First-principles data

Task: estimate the DFT-r2SCAN result for cubic SrPdAu4 (F-43m).
Answer: interband ε2 (3 eV) 11 and interband ε2 (5 eV) 4.8

Q: What does DFT-r2SCAN give for triclinic Mg5Ag4Zn2 (P-1)?
A: The formation energy is -0.13 eV per atom.

Task: estimate the r2SCAN+U result for rhombohedral CrIrF6 (R-3).
Answer: shear modulus 36.2 GPa, Young's modulus 89.1 GPa, Poisson ratio 0.23, density 6.29 g/cm³, hydrostatic bulk modulus 52.9 GPa and universal anisotropy index 3.9

Q: What does DFT-r2SCAN give for orthorhombic CaLaNi2Pt6B2 (Cmmm)?
A: The states at the Fermi level per eV per atom of its element (Ca 3d) is 0.11, the states at the Fermi level per eV per atom of its element (La 5d) is 0.35, the states at the Fermi level per eV per atom of its element (La 4f) is 0.049, the states at the Fermi level per eV per atom of its element (Ni 3d) is 1.02, the states at the Fermi level per eV per atom of its element (Pt 5d) is 0.23 and the states at the Fermi level per eV per atom of its element (B 2p) is 0.24.

Q: What does DFT-r2SCAN give for monoclinic Na2EuGe6O14 (C2)?
A: The magnetic moment is 0.30 μB per atom.

Task: estimate the DFT-r2SCAN result for orthorhombic Ti2TaMo3 (Cmmm).
Answer: states at the Fermi level per eV per atom of its element (Ti 3d) 1.45, states at the Fermi level per eV per atom of its element (Ta 5d) 0.70 and states at the Fermi level per eV per atom of its element (Mo 4d) 1.42

Q: What does r2SCAN+rVV10 shifted to the HSE06 gap give for RbKAuSb (Ama2)?
A: The refractive index at 589 nm (along a) is 3.69, the refractive index at 589 nm (along b) is 3.93 and the refractive index at 589 nm (along c) is 2.77.

Q: What does DFT-r2SCAN give for orthorhombic La4Ge2N (Cmce)?
A: The colour CIELAB (L*) is 71, the colour CIELAB (a*) is -2, the colour CIELAB (b*) is 0.00 and the colour CIELAB (C*) is 2.

Task: estimate the r2SCAN+rVV10 result for orthorhombic KSrP (Pnma).
Answer: formation energy -0.93 eV per atom

Q: What does r2SCAN+rVV10 give for tetragonal NH4CsI2 (I41/amd)?
A: The mean Bader charge (Cs) is 0.81 e, the mean Bader charge (N) is -1.14 e, the mean Bader charge (H) is 0.48 e and the mean Bader charge (I) is -0.80 e.

Q: What does DFT-r2SCAN give for tetragonal KLiPa2S5 (I4/mcm)?
A: The hole mass (in the ab plane) is 3.0 m_e.

Task: estimate the DFT-r2SCAN result for orthorhombic ScHf5Co6 (Cmmm).
Answer: magnetic moment 0.42 μB per atom

Q: What does DFT-r2SCAN give for EuCd2 (Imma)?
A: The states at the Fermi level is 0.74 per eV per atom.

Task: estimate the DFT-r2SCAN result for orthorhombic ScMg2Pt (Cmcm).
Answer: shear modulus 29.9 GPa, Young's modulus 79.8 GPa, Poisson ratio 0.33, density 6.00 g/cm³, hydrostatic bulk modulus 79.6 GPa and universal anisotropy index 1.8

Task: estimate the r2SCAN+rVV10 result for monoclinic C10H6Cl4CuI2N2 (C2/m).
Answer: mean Bader charge (Cu) 1.06 e, mean Bader charge (C) 0.20 e, mean Bader charge (N) -1.29 e, mean Bader charge (H) 0.12 e, mean Bader charge (I) 0.19 e and mean Bader charge (Cl) -0.40 e

Task: estimate the DFT-r2SCAN result for Ta4WMo (P4/mmm).
Answer: nearest neighbours (Ta–Mo) 2.77 Å and nearest neighbours (Ta–W) 2.78 Å